compound, space group, case, functional, remark, result
bare (10-10) face of GaN, -, "surface Ga atom (bonded to 3 N, and to Cl of the adsorbate; 0.1 Å below the adsorbate-free surface's top heavy atom; one of 2 alike) beside intact adsorbed ZrCl4, surface concentration Γ = 1.01 nm⁻²", r2SCAN on r2SCAN+rVV10 geometries, -, "Bader charge of Ga (ground state) 1.60 e; Bader charge of Ga (with the core hole, counting its charge) 1.88 e"
α-quartz SiO2, P3221, "F on O's site next to S on O's site, net spin 1 μB at charge 0 and 0 μB at charge -1, in a metastable form at charge 0", HSE06, it has rearranged away from the named sites; one charge is never the lowest (negative U), transition level above valence band (0/-1) 4.35 eV; transition level below conduction band (0/-1) 3.48 eV
GaAlSb2, P-4m2, "Cl on Sb's site, an ordered alloy", HSE06, "spin-orbit coupling matters here, and is left out", transition level above valence band (+2/0) 0.67 eV; transition level below conduction band (+2/0) 0.42 eV
BN, P63/mmc, "layered hexagonal structure, in shear on (0001) along [1-100], other stresses relaxed", r2SCAN+rVV10, -, distance between the B-N neighbours that the load stretches most (at 8.2% shear strain) 1.443 Å; distance between the B-N neighbours that the load stretches most (at 8.8% shear strain) 1.443 Å; distance between the B-N neighbours that the load stretches most (at 9.6% shear strain) 1.443 Å; distance between the B-N neighbours that the load stretches most (at 10.5% shear strain) 1.443 Å
amorphous ternary oxide containing indium and gallium in a mole ratio of 1 to 5, -, nearest metal to an H on metal at an O vacancy holding two H (charge +2), LAK on r2SCAN geometries, such values missed their lab check; a learned potential made the glass; some sites include a lasting rearrangement of the glass, size of the quadrupole coupling C_Q of ⁷¹Ga (mean over 9 sites where that is Ga) 20.8 MHz; size of the quadrupole coupling C_Q of ⁷¹Ga (lowest of 9 sites where that is Ga) 6.8 MHz; size of the quadrupole coupling C_Q of ⁷¹Ga (highest of 9 sites where that is Ga) 39.8 MHz; scatter (1σ) of the size of the quadrupole coupling C_Q of ⁷¹Ga (over 9 sites where that is Ga) 9.8 MHz; size of the quadrupole coupling C_Q of ⁷¹Ga (mean over the 4 sites where it's bonded to 3 O and 1 H) 14.7 MHz; size of the quadrupole coupling C_Q of ⁷¹Ga (mean over the 5 sites where it's bonded to 4 O and 1 H) 25.7 MHz
amorphous ternary oxide containing indium and zinc in a mole ratio of 1 to 3, -, "O atom (bonded to 1 In and 3 Zn; 3.88 Å from the defect) at interstitial H (charge +1; as a hydroxyl; nearest metals Zn at 2.3 Å, In at 2.5 Å, In at 2.5 Å, In at 2.7 Å and In at 2.8 Å)", r2SCAN, "such values missed their lab check; a learned potential made the glass; the sign means little, as η is near 1", quadrupole coupling C_Q of ¹⁷O -2.21 MHz; field-gradient asymmetry η 0.92
α-alumina, -, "La_Al–V_O pair, charge +1, spin 1/2, about C1 symmetry, nucleus: O with 4 Al at 1.85 to 1.98 Å, 1.95 Å from the atom with the most spin", PBEsol on HSE06 geometries, -, isotropic ¹⁷O hyperfine coupling a -49.8 MHz; axial ¹⁷O hyperfine coupling b (A∥ = a + 2b) -7.15 MHz; quadrupole coupling eQVzz/h of ¹⁷O 2.45 MHz; net spin on the atom (in its Voronoi cell) 0.052 electrons
reaction Ru(C6H6)(chd)* → Ru(C6H6)* + chd* on Al-terminated RuAl(100) precovered with 22.3 Ru per nm², -, "1.61 nm² cell, chd: 1,3-cyclohexadiene", r2SCAN+rVV10//rev-vdW-DF2, "the same calculation in rev-vdW-DF2 missed its lab check on clean surfaces' barriers; the surface itself rearranges; may include the slab's own magnetism; an adsorbate's ring lies on the surface, and has nearly left its metal; it may split as it lands; the search may have missed a lower arrangement of the layer; no saddle, and the path may rise further", energy of the proposed path's top above the adsorbed reactant 1.74 eV
intermediate of the gas-phase reaction Mo(N(CH3)2)4 + cyclo[NHSiH2NHSiH2] → Mo(NHSiH2NHSiH2N(CH3)2)(N(CH3)2)3, -, "singlet, whose only reacting bonds are the old Mo-N and the old Si-N and the new Si-N, off the path; second reactant: a molecular model of a silazane ring of two Si; surface modeled: silicon nitride", PBE0-D3(BJ)//ωB97X-D3(BJ), not checked against measurements; a structure keeps a stray imaginary mode, enthalpy at 298 K relative to the separated reactants -35.0 kJ/mol
"initially bare monoclinic HfO2(-111), after adding 10.7 HF per nm²", -, "one impact of a neutral 25 eV Ar atom, perpendicular impact, aimed 1.26 Å laterally from a H atom 0.3 Å beneath the top and 1.79 Å from a F atom 0.2 Å beneath the top, 0 K slab, at the instant of greatest force on the projectile", RPBE on r2SCAN geometries, "not checked against measurements; one trajectory, not a mean", potential energy (relative to the slab at rest and the projectile far away) 10.66 eV
reaction Rh(CH2CHCH2)* → Rh* + CH2CHCH2* on Si-terminated MnP-type RhSi(011) (axes b < a < c) precovered with 15.2 Si per nm², -, A = 1.58 nm², rev-vdW-DF2, the saddle has no imaginary mode on a rigid slab; the surface itself rearranges, Rh-C distance in the transition state (breaking bond) 3.50 Å; net Bader charge on the adsorbate in the transition state -1.55 e; zero-point correction to the forward barrier -0.03 eV
"amorphous multicomponent oxide with In, Ga and Zn cations in a mole ratio of 1:1:4", -, "O atom (bonded to 1 In, 1 Ga and 1 Zn; 3.13 Å from the defect) at an O vacancy (charge 0; the missing O was bonded to 1 In, 1 Ga and 2 Zn; nearest metals Ga at 1.6 Å, Zn at 1.7 Å, In at 2.1 Å, Zn at 2.6 Å and Ga at 3.3 Å)", r2SCAN, not checked against measurements; a learned potential made the glass; with the core hole its sign may differ, initial-state O 1s binding-energy shift (relative to its element's mean in the defect-free film) -0.02 eV; initial-state O 1s binding-energy shift (relative to the same atom without the defect) 0.11 eV
CaO, Fm-3m, "in tension along [100], other stresses relaxed", r2SCAN, -, strain energy (at 1% tensile strain) 0.8 meV/atom; strain energy (at 2.5% tensile strain) 4.9 meV/atom; strain energy (at 5% tensile strain) 17.8 meV/atom; strain energy (at 7.5% tensile strain) 36.3 meV/atom
adsorbed Ni monomer at a type-B step (triangular microfacet) on Zr(0001), -, -, transition-state theory on r2SCAN+rVV10 with PBEsol's prefactor, "this method missed its lab check on barriers; the adatom is metastable, as it's lower once it enters or rearranges the surface; the slab's magnetism may be an artefact", rate per path of hopping on the terrace (25 °C) 5.6e+09 s⁻¹; rate per path of hopping on the terrace (100 °C) 2e+10 s⁻¹; rate per path of hopping on the terrace (250 °C) 8.9e+10 s⁻¹
wurtzite AlN with Y on 33.3% of the cation sites, -, "(0001) film at -3% biaxial strain, one quasi-random Al32Y16N48 cell, uniform polarization reversal through the layered hexagonal structure", r2SCAN+rVV10, not checked against measurements, "switching barrier 476.0 meV per formula unit; energy of the reversed state relative to the start, with the dopants left in place 4.4 meV per formula unit"
P diffusion along the coincidence interface of Ru(0001) with O-terminated α-quartz SiO2(0001), -, "13:4 coincidence cell, rotation angle 13.9°, SiO2 strained by -0.9% and -0.9%", PBEsol, the same calculation in r2SCAN missed its lab check; an idealized interface, segregation energy from its most stable site in bulk Ru (negative if bound) -1.86 eV
adsorbate-free Si(001)-(2x1), -, "band of the O-H stretch of OH bonded to Si (one mode per cell) at the reacting site after the step H2O(g) → OH* + H* (at the two atoms of one dimer (bare Si and bare Ge)), simulation cell of 2.4 nm²", r2SCAN+rVV10, not checked against measurements; the product may have lower forms, "infrared intensity (per cell, field normal to the surface) 15 km/mol"
InAlP2 in space group P-4m2 doped to 1.4×10²¹ cm⁻³ with C on the P sublattice (6.25% of sites), -, "chemically ordered alloy, periodic neutral impurities, r2SCAN lattice of the undoped host, spin-orbit coupling neglected", HSE06 on r2SCAN geometries, not checked against measurements, number of free holes per dopant 1; calculated band gap of the undoped host 2.265 eV
"fluorinated monoclinic HfO2(-111), with 18.3 F per nm²", -, "reaction Hf(OCH3)3* + F* + CH3OH(g) → Hf(OCH3)4* + HF(g) at a top Hf atom (originally bonded to 6 F; already out on the surface, 6.3 Å from its lattice site), in a rebuilt form of the surface, 1.31 nm² cell", r2SCAN+rVV10, "not checked against measurements; includes a rearrangement of the surface; the surface has many rebuilt forms, and lower ones may exist; the surface is metastable, as it has a lower form", reaction energy of the ligand's uptake 0.22 eV
ZnTe (space group F-43m) doped with 5.6×10²⁰ cm⁻³ As occupying 3.12% of the Te sublattice, -, "neutral dopants in a periodic supercell, lattice constants fixed at the undoped r2SCAN+rVV10 values, without SOC", LAK on r2SCAN geometries, the same calculation in HSE06 missed its lab check, calculated change in the band gap (undoped host with as many holes in jellium) 0.003 eV; rise of the absorption edge (undoped host with as many holes in jellium) 0.293 eV; optical effective mass (undoped host with as many holes in jellium) 0.530 m_e; unscreened plasma energy (undoped host with as many holes in jellium) 1.20 eV
Ti-O bond breaking by OH⁻(aq) in TiO2 modeled as a Ti(OH)3-OTi(OH)3 cluster, -, "6 additional explicit water molecules, 1 M etchant, hydrolysis", ωB97M-V/C-PCM//B3LYP-D4, "this method missed its lab check; the change with temperature is unreliable; the metal has fewer neighbors than in many solids, so may react far more easily than its film; the metal may hold too few waters; ωB97M-V's barriers on metals are below measured ones; forms with a further bridge, which can be much lower, were left out", "log10 of the Eyring rate per bond in s⁻¹ (80 °C, 1 mol/L of etchant) 7.5"
gas-phase reaction CoCp(CO)2 + SiF(OSiH3)3 → CoF(CO)2 + Si(OSiH3)3(cyclo[CHCHCHCHCH]), -, second reactant: a molecular model of a fluoride; surface modeled: silica, r2SCAN-D4//ωB97X-D3(BJ), "not checked against measurements; another of the model's groups binds in the highest saddle, which may lie too low", "transition-state enthalpy at 298 K (relative to the separated reactants, triplet path, step 1 of 2) 199.6 kJ/mol"
MgZnO2, Pmc21, "Gd on Zn's site, an ordered alloy, in the growth that favours it most, with chemical potentials relative to the elements of -4.45 eV for Gd and 0 eV for Zn", r2SCAN with HSE06 band edges, the host itself is unstable; the chemical potentials are unsure; the guest's 4f shell is frozen; not checked against measurements, formation energy with Fermi level at valence band top (charge +1) -1.80 eV; formation energy with Fermi level in mid gap 0.13 eV
"tetragonal (P42/nmc) HfO2 with La on 12.5% of the cation sites and compensating vacancies on 3.12% of the O sites, the dopants filling adjacent cation planes in turn normal to the polar phase's a axis", -, fully relaxed Hf28La4O62 supercell, HSE06, "not checked against measurements; the tetragonal cell is distorted, and is tetragonal only on average", mean optical permittivity 4.36
amorphous ternary oxide containing gallium and zinc in a mole ratio of 5 to 1, -, "Zn atom (bonded to 5 O; 3.88 Å from the defect) at an O vacancy holding one H (charge -1; as H on metal; the missing O was bonded to 3 Ga; nearest metals Ga at 1.6 Å, Ga at 2.1 Å, Ga at 2.2 Å, Zn at 3.2 Å and Ga at 3.6 Å)", r2SCAN, "not checked against measurements; a learned potential made the glass; metals trap two of the electrons; without the cell's charged background, about 0.2 eV higher per unit of positive charge; with the core hole its sign may differ", initial-state Zn 1s binding-energy shift (relative to its element's mean in the defect-free film) -0.16 eV; initial-state Zn 1s binding-energy shift (relative to the same atom without the defect) -0.04 eV
the reaction MoO2Cl2(g) + 10 SiH2Cl2(g) → MoSi2(s) + 5 SiHCl3(g) + SiCl2(g) + 2 SiO(g) + 5 H2(g) + 5 HCl(g), -, -, r2SCAN+rVV10//rev-vdW-DF2, "this method missed its lab check, putting depositions too far uphill", electronic reaction energy 6.02 eV; reaction free energy with each gas at 1 bar (200 °C) 1.87 eV; reaction free energy with each gas at 1 bar (300 °C) 1.09 eV; reaction free energy with each gas at 1 bar (400 °C) 0.30 eV
reaction AlH(CH3)2Cl* + NiCl* → Al(CH3)2Cl* + NiHCl* on the Al-terminated Ni2Al3(10-11) surface, -, -, harmonic transition-state theory on optB88-vdW//rev-vdW-DF2, the same calculation in rev-vdW-DF2 missed its lab check on barriers; no saddle was found on the path, "log10 of the forward rate constant in s⁻¹ (200 °C, per site at unit coverages) 9.0; log10 of the forward rate constant in s⁻¹ (300 °C, per site at unit coverages) 9.8; log10 of the forward rate constant in s⁻¹ (400 °C, per site at unit coverages) 10.3; log10 of the backward rate constant in s⁻¹ (300 °C, per site at unit coverages) 11.3"
second transition state in the aqueous cleavage of the Si-O bond of Si(CH3)(OH)2-OSiH3 (a low-k organosilicate cluster model) by H3PO4, -, "4 further explicit waters, etchant at 1 mol/L, associative path; at this point: Si-O breaks and H transfer", ωB97M-V/SMD//B3LYP-D4, -, Si-O Wiberg bond order (bond to the leaving group) 0.38; intrinsic atomic orbital charge on the central Si 1.77 e; intrinsic atomic orbital charge on the leaving O -0.93 e
amorphous ternary oxide containing gallium and zinc in a mole ratio of 2 to 1, -, "Zn atom (bonded to 4 O; 3.76 Å from the defect) at an O vacancy holding one H (charge +1; as H on metal; the missing O was bonded to 2 Ga and 1 Zn; nearest metals Ga at 1.9 Å, Zn at 2.0 Å, Ga at 2.5 Å, Ga at 2.5 Å and Zn at 3.5 Å)", r2SCAN, such values missed their lab check; a learned potential made the glass; includes a lasting rearrangement of the glass, quadrupole coupling C_Q of ⁶⁷Zn 22.7 MHz; field-gradient asymmetry η 0.27
layered Ruddlesden-Popper perovskite Ca5Zr4O13, -, "SG Cmc21, stress = 0, ideal RP axes a ≤ b", PBEsol, the same calculation in PBEsol on the r2SCAN+rVV10 structure missed its lab check, optical permittivity along a 4.54; optical permittivity along b 4.54; optical permittivity along c 4.44
amorphous ternary oxide containing indium and zinc in a mole ratio of 2 to 1, -, "O atom (bonded to 2 In and 1 Zn; 3.01 Å from the defect) at an O vacancy (charge 0; the missing O was bonded to 3 In; nearest metals In at 1.6 Å, In at 2.0 Å, In at 2.4 Å, Zn at 3.1 Å and In at 3.5 Å)", HSE06 on r2SCAN geometries, such values missed their lab check; a learned potential made the glass, quadrupole coupling C_Q of ¹⁷O 4.63 MHz
zinc-blende ZnS, "F-43m, cubic", F_i defect, DD-RSH-CAM, a lower state may be missing; this method missed its lab check, transition level above valence band (+1/-1) 0.94 eV; transition level below conduction band (+1/-1) 3.15 eV